DFT results

Ge2STe in Cm; DFT-PBEsol; orientationally averaged effective hole mass (harmonic average): 0.071 m₀
ScGe2SbS5, sheet, two layers, turned 180°, S over a deeper S; rVV10 (remark: doubtful); WF: 6.67 eV